Calculated properties

| Compound | Space group | System | Functional | Cell volume per atom [Å³/atom] |
|---|---|---|---|---|
| ZrMo₂Se₄Te₂ | Cm, #8 | +3% biaxial strain parallel to (010) | r2SCAN+rVV10 | 24.9 |